Formula & Space group & Case & Functional & Volume [Å³ per atom] \\
\hline
monoclinic Ga2HgCu2S5 & Cm, no. 8 & - & r²SCAN & 19.9 \\
orthorhombic IrCr2 & Cmcm, no. 63 & +3% biaxial strain in the (001) plane & r²SCAN & 13.0 \\